Computed values

OH-terminated amorphous HfO2 (6.7 nm⁻² initially) after OH-to-F exchange of 0.8 nm⁻², reaction OH(surface) + HF(g) → F(surface) + H2O(g), 1.20 nm² supercell; (RPA+rSE)@PBEsol//r2SCAN+rVV10 (remark: not checked against measurements; one patch of a glass that a learned potential made; rSE may overbind here); mean reaction energy (from zero up to this coverage) -0.78 eV
initially bare Ge(100), with buckled dimers (p(2×2)), after adsorbing 1.6 Cl per nm², reaction Cl(g) → Cl(surface), 1.28 nm² cell; HSE06//r2SCAN+rVV10 (remark: r2SCAN+rVV10 missed its lab check on metals); mean reaction energy (from zero up to this coverage) -3.41 eV
rearranged OH-terminated amorphous SiO2 after adsorption of 0.7 HCl/nm², reaction HCl(g) → HCl(surface, split or whole), 1.45 nm² supercell; HSE06//r2SCAN+rVV10 (remark: not checked against measurements; one patch of a glass that a learned potential made); mean reaction energy (from zero up to this coverage) -0.34 eV
H/Cu(111) with 9.1 H atoms nm⁻² adsorbed on the originally clean surface, reaction H(g) → H(surface), 0.66 nm² supercell; r2SCAN+rVV10 (remark: this method missed its lab check); mean reaction energy (from zero up to this coverage) -2.70 eV
Si(110) bearing one H per top Si atom, following adsorption of 2.4 HF per nm², reaction HF(g) → HF(surface, split or whole), 1.25 nm² supercell; RPBE//r2SCAN+rVV10 (remark: r2SCAN+rVV10 missed its lab check on metals; a rebuilt layer, which a real surface needn't reach); mean reaction energy (from zero up to this coverage) -0.67 eV; mean reaction energy (from 1.6 per nm² up to this coverage) -0.74 eV
initially bare wurtzite ZnO(10-10), after replacing 1.5 O per nm² by 2 Br each, reaction O(surface) + Br2(g) → 2 Br(surface) + 1/2 O2(g), 1.34 nm² cell; HSE06//r2SCAN+rVV10 (remark: not checked against measurements); mean reaction energy (from zero up to this coverage) -0.99 eV
GaN(0001) with 75% of the surface Ga atoms terminated by OH and 25% by H2O, after replacement of 5.7 OH/nm² with F, reaction OH(surface) + 1/2 F2(g) → F(surface) + 1/2 O2(g) + 1/2 H2(g), 1.05 nm² supercell; RPBE//r2SCAN+rVV10 (remark: not checked against measurements; the polar slab has an unscreened field; the starting surface has a lower form); mean reaction energy (from zero up to this coverage) -0.70 eV
H/Ru(0001) with 11.9 H atoms nm⁻² adsorbed on the originally clean surface, reaction H(g) → H(surface), 0.76 nm² supercell; rev-vdW-DF2//r2SCAN+rVV10 (remark: r2SCAN+rVV10 missed its lab check); mean reaction energy (from zero up to this coverage) -3.00 eV
I/Al(111) with 7.3 I atoms nm⁻² adsorbed on the originally clean surface, reaction I(g) → I(surface), 0.83 nm² supercell; r2SCAN+rVV10 (remark: this method missed its lab check; a rebuilt layer, which a real surface needn't reach); mean reaction energy (from zero up to this coverage) -2.44 eV
bare NiAl(110) following sulfur adsorption, 17.3 × 10¹⁴ cm⁻² S added, reaction S(g) → S(surface), 0.92 nm² supercell; r2SCAN+rVV10 (remark: this method missed its lab check; a rebuilt layer, which a real surface needn't reach; r2SCAN+rVV10's magnetism here may be an artefact); mean reaction energy (from zero up to this coverage) -4.40 eV
OH-terminated a-InGaZnO4 (rearranged) after substitution of Br for 0.9 OH per nm², reaction OH(surface) + HBr(g) → Br(surface) + H2O(g), 1.16 nm² supercell; RPA@PBEsol//r2SCAN+rVV10 (remark: not checked against measurements; one patch of a glass that a learned potential made); mean reaction energy (from zero up to this coverage) -1.04 eV
bare TiN(100) following fluorine adsorption, 11.2 × 10¹⁴ cm⁻² F added, reaction F(g) → F(surface), 0.71 nm² supercell; r2SCAN+rVV10 (remark: not checked against measurements; the slab may be too thin); mean reaction energy (from zero up to this coverage) -5.18 eV
MgO(111) (hydroxylated, initial bridging OH: 13.1 nm⁻², OH replaced by Cl: 9.8 nm⁻²), reaction OH(surface) + 1/2 Cl2(g) → Cl(surface) + 1/2 O2(g) + 1/2 H2(g), 0.92 nm² supercell; r2SCAN+rVV10 (remark: not checked against measurements; a rebuilt layer, which a real surface needn't reach; this coverage is unstable against its neighbours, or a lower structure was missed); mean reaction energy (from zero up to this coverage) 1.93 eV
AlN(10-10), with one NH2 on each top Al and one H on each top N, after replacing 4.3 NH2 per nm² by Cl, reaction NH2(surface) + 1/2 Cl2(g) → Cl(surface) + 1/2 N2(g) + H2(g), 0.93 nm² supercell; HSE06//r2SCAN+rVV10 (remark: not checked against measurements); mean reaction energy (from zero up to this coverage) -0.85 eV
2×1-reconstructed Si0.5Ge0.5(100) surface, one H per dimer atom, after 0.8 H per square nanometre are replaced by Cl, reaction H(surface) + HCl(g) → Cl(surface) + H2(g), 1.23 nm² supercell; RPBE//r2SCAN+rVV10 (remark: r2SCAN+rVV10 missed its lab check on metals; one random arrangement of the alloy); mean reaction energy (from zero up to this coverage) -0.66 eV
anatase TiO2 (001), hydroxylated with 4.7 terminal OH per nm², at a HCl coverage of 3.1 per nm², reaction HCl(g) → HCl(surface, split or whole), 1.28 nm² supercell; r2SCAN+rVV10 (remark: not checked against measurements); mean reaction energy (from zero up to this coverage) -1.13 eV; mean reaction energy (from 1.6 per nm² up to this coverage) -1.15 eV
Br/Ir(111) with 15.7 Br atoms nm⁻² adsorbed on the originally clean surface, reaction HBr(g) → Br(surface) + 1/2 H2(g), 0.76 nm² supercell; r2SCAN+rVV10 (remark: this method missed its lab check; a rebuilt layer, which a real surface needn't reach); mean reaction energy (from zero up to this coverage) -0.57 eV
initially bare Ni(110), after adsorbing 5.9 H per nm², reaction 1/2 H2(g) → H(surface), 0.68 nm² cell; r2SCAN+rVV10 (remark: this method missed its lab check; its electronic state is in doubt); mean reaction energy (from zero up to this coverage) -0.52 eV; mean reaction energy (from 2.9 per nm² up to this coverage) -0.54 eV
bare RuAl(110) following fluorine adsorption, 4.0 × 10¹⁴ cm⁻² F added, reaction F(g) → F(surface), 1.00 nm² supercell; r2SCAN+rVV10 (remark: this method missed its lab check; a rebuilt layer, which a real surface needn't reach; r2SCAN+rVV10's magnetism here may be an artefact); mean reaction energy (from zero up to this coverage) -4.84 eV
(10-10)-oriented β-Si3N4 whose initially bare surface has lost 2 N and gained 3 O at each of 2.3 sites per nm², reaction 2 N(surface) + 3/2 O2(g) → 3 O(surface) + N2(g), 1.32 nm² supercell; r2SCAN+rVV10 (remark: not checked against measurements; a rebuilt layer, which a real surface needn't reach); mean reaction energy (from zero up to this coverage) -12.64 eV
diamond(100) slab with H surface coverage of 11.9 atoms per square nanometre, built from the bare (2×1) surface with symmetric dimers, reaction H(g) → H(surface), 1.01 nm² supercell; rev-vdW-DF2//r2SCAN+rVV10 (remark: r2SCAN+rVV10 missed its lab check on metals; r2SCAN+rVV10's magnetism here may be an artefact); mean reaction energy (from zero up to this coverage) -4.33 eV
hydroxylated β-Ga2O3(010), with 5.8 terminal OH and 5.8 bridging OH per nm², after replacing 11.6 OH per nm² by Cl, reaction OH(surface) + 1/2 Cl2(g) → Cl(surface) + 1/2 O2(g) + 1/2 H2(g), 1.37 nm² cell; HSE06//r2SCAN+rVV10 (remark: not checked against measurements; a rebuilt layer, which a real surface needn't reach); mean reaction energy (from zero up to this coverage) 1.61 eV
initially bare m-ZrO2(-111) at an oxygen replacement density of 5.3 nm⁻², with 2 Cl taking the place of each O, reaction O(surface) + Cl2(g) → 2 Cl(surface) + 1/2 O2(g), 1.33 nm² supercell; rev-vdW-DF2//r2SCAN+rVV10 (remark: not checked against measurements; a rebuilt layer, which a real surface needn't reach); mean reaction energy (from zero up to this coverage) -0.29 eV
MoS2 monolayer with an Cl adatom density of 8.6 nm⁻², reaction Cl(g) → Cl(surface), 1.40 nm² supercell; rev-vdW-DF2//r2SCAN+rVV10 (remark: not checked against measurements; a rebuilt layer, which a real surface needn't reach); mean reaction energy (from zero up to this coverage) -1.33 eV
initially clean NiSi(010) (Pnma setting, b the shortest axis) after adsorption of 14.2 Br/nm², reaction Br(g) → Br(surface), 1.13 nm² supercell; RPBE//r2SCAN+rVV10 (remark: not checked against measurements; a rebuilt layer, which a real surface needn't reach; the starting surface has a lower form); mean reaction energy (from zero up to this coverage) -1.97 eV
hydroxylated rutile SnO2(110), with 4.7 terminal OH and 4.7 bridging OH per nm², after replacing 0.8 OH per nm² by F, reaction OH(surface) + HF(g) → F(surface) + H2O(g), 1.29 nm² cell; HSE06//r2SCAN+rVV10 (remark: not checked against measurements; sensitive to the slab's thickness); mean reaction energy (from zero up to this coverage) -0.25 eV
initially bare InP(110), after adsorbing 6.1 HBr per nm², reaction HBr(g) → HBr(surface, split or whole), 1.47 nm² cell; HSE06//r2SCAN+rVV10 (remark: r2SCAN+rVV10 missed its lab check on metals; a rebuilt layer, which a real surface needn't reach); mean reaction energy (from zero up to this coverage) -1.25 eV; mean reaction energy (from 4.1 per nm² up to this coverage) -0.41 eV
initially bare cubic TaN(100), after replacing 10.4 N per nm² by O, reaction N(surface) + H2O(g) + 1/2 H2(g) → O(surface) + NH3(g), 0.77 nm² supercell; rev-vdW-DF2//r2SCAN+rVV10 (remark: not checked against measurements; a rebuilt layer, which a real surface needn't reach; the starting surface has a lower form); mean reaction energy (from zero up to this coverage) -0.96 eV; mean reaction energy (from 7.8 per nm² up to this coverage) -1.34 eV
Cl/Pt(110) with 6.9 Cl atoms nm⁻² adsorbed on the originally clean surface, reaction HCl(g) → Cl(surface) + 1/2 H2(g), 0.87 nm² supercell; RPBE//r2SCAN+rVV10 (remark: r2SCAN+rVV10 missed its lab check; its electronic state is in doubt; r2SCAN+rVV10's magnetism here may be an artefact); mean reaction energy (from zero up to this coverage) -0.40 eV
RuO2(110) from a bare start, with 0.9 O per nm² substituted, each by 2 Cl, reaction O(surface) + 2 HCl(g) → 2 Cl(surface) + H2O(g), 1.18 nm² supercell; r2SCAN+rVV10 (remark: not checked against measurements); mean reaction energy (from zero up to this coverage) -2.40 eV
hydroxylated bixbyite In2O3(111), with 3.4 bridging OH per nm², after replacing 1.1 OH per nm² by F, reaction OH(surface) + 1/2 F2(g) → F(surface) + 1/2 O2(g) + 1/2 H2(g), 1.78 nm² cell; r2SCAN+rVV10 (remark: not checked against measurements); mean reaction energy (from zero up to this coverage) -0.73 eV
rearranged form of hydroxylated hexagonal La2O3(0001), with OH, after replacing 7.5 OH per nm² by F, reaction OH(surface) + 1/2 F2(g) → F(surface) + 1/2 O2(g) + 1/2 H2(g), 1.20 nm² cell; r2SCAN+rVV10 (remark: not checked against measurements); mean reaction energy (from zero up to this coverage) -1.15 eV